[r²SCAN+rVV10] AgAl5S8 (F-43m): mean atomic volume = 18.4 Å³ per atom
[DFT (r2SCAN)] ZrTa3C4 (#139): theoretical density = 12.30 g/cm3, formation energy with respect to competing phases = 16 meV atom⁻¹, cohesive energy = 8.25 eV atom⁻¹, electronic density of states at the Fermi level N(EF) = 0.29 per eV per atom